DFT results

* PtSnTe4, (110)-oriented film, about 11 Å thick ({100} on the underlying cubic axes): DFT (PBEsol) lattice constant a 11.29 Å, lattice constant b 11.36 Å, mean distance to the nearest neighbour 2.690 Å, height between the outermost atoms 8.830 Å
* In3Ga2P4As in R3m: DFT (PBEsol) lattice constant a 4.064 Å, lattice constant c 49.87 Å
* AgInSn in Amm2: DFT (PBEsol) lattice constant a 3.002 Å, lattice constant b 3.472 Å, lattice constant c 12.91 Å, density 8.426 g/cm³, mean distance to the nearest neighbour 2.981 Å, shortest distance between two atoms 2.971 Å
* wurtzite SiGe in P63mc: r2SCAN meta-GGA lattice constant a 3.902 Å, lattice constant c 6.453 Å
* AlSc3YN5 in Cm, Si replacing N (Si_N) (next to 4 Sc and 2 Y), 1 in 15: r2SCAN meta-GGA lattice constant a 10.68 Å, lattice constant b 3.249 Å, lattice constant c 8.052 Å, mean distance from the doped site to its 6 nearest neighbours 2.525 Å, change in volume per atom 5.254 %
* Co2Mo in Fd-3m, Pt replacing Co (Pt_Co), 1 in 16: DFT (PBEsol) lattice constant a 6.577 Å, mean distance from the doped site to its 6 nearest neighbours 2.403 Å, change in volume per atom 2.313 %
* Zr3S2Se4 in P-3m1: r2SCAN+D3(BJ) lattice constant a 3.751 Å, lattice constant c 18.18 Å
* CoNdSrO4 in I4mm: DFT (PBEsol) lattice constant a 3.734 Å, lattice constant c 12.04 Å, density 7.019 g/cm³, mean distance to the nearest neighbour 2.043 Å, mean distance from Co to its 6 nearest neighbours 1.913 Å